Formula & Space group & Functional & Result \\
\hline
tetragonal YLu5Ru4Ni2 & I4/mmm & HSEsol & density of states within about 0.4 eV of the Fermi level 0.347 states/eV per atom \\
rhombohedral AgAsSeS & R3m & HSEsol & calculated smallest direct gap 1.330 eV \\